Computed values

splitting of an adsorbed CH species into atomic C and atomic H, both adsorbed on Ru(101̄1)
functional: RPBE//rev-vdW-DF2
remark: not checked against measurements
reaction energy relative to isolated adsorbed species, without coadsorbate interactions: -0.03 eV